Ba2HfTiO6 in Fm-3m, No. 225 by DFT-PBE → low-frequency dielectric constant 118.7; vs lab value: BaHf0.5Ti0.5O3 (alloy, cubic, Pm-3m): static permittivity = 90 (film)
CdI2-type HfS2, -2% uniaxial deformation along [1-100] by r²SCAN+D3(BJ)-ATM → low-frequency dielectric constant 25.4; vs lab value: unstrained HfS2 (CdI2 type, P-3m1): static permittivity = 23.1 (in the basal plane, 298 K, from oscillator fit to reflectance, infrared reflectance)